DFT results

PBEsol gives V_Pt× in PtNiAgAl3 (space group P3m1) (24-atom cell, from the pure elements) a formation energy E_f of 1.35 eV. HSE06 gives Cs2AgVS4 (space group Fddd) a calculated largest gap near EF of 2.458 eV and a calculated ε(lowest unoccupied) − ε(highest occupied) of 2.458 eV.